Computed values

crystal, system, theory, remark, isotropic 1H hyperfine parameter at the most spin-polarized atom in charge state -1 [MHz]
In on Si's site with added H near the interface of pseudomorphic Si0.75Ge0.25 on Si(001), 3.4 angstroms inside the silicon from interface 1, HSE06 hybrid DFT, one site in one model; the passivant doesn't stay bonded at the defect; this method missed its lab check, 540.5